Computed values

compound & symmetry & case & theory & result \\
\hline
V$_{2}$CoGa & Immm & [001], [010] shear strain component = +2.25% & DFT (r2SCAN) & density of states within about 0.2 eV of the Fermi level 0.914 states/eV per atom; mean Fermi velocity 2.553 10⁵ m/s; energy relative to the unstrained cell 1.856 meV/atom; shear stress 2.133 GPa \\
Sc$_{4}$Pt$_{3}$Zn & P4/mmm & +1.6% isotropic strain within the (001) plane & TPSS & density of states within about 0.2 eV of the Fermi level 0.581 states/eV per atom \\
Co$_{3}$PdNi$_{4}$ & C2/m & -2% isotropic strain within the (100) plane & DFT (r2SCAN) & density of states within about 0.2 eV of the Fermi level 0.848 states/eV per atom; spin polarisation near the Fermi level -69.77 %; largest spin moment on one atom 1.949 μB \\
PdCoSn & P4/nmm & - & DFT-LDA & density of states within about 0.2 eV of the Fermi level 1.242 states/eV per atom; spin polarisation near the Fermi level -66.88 %; largest spin moment on one atom 0.835 μB \\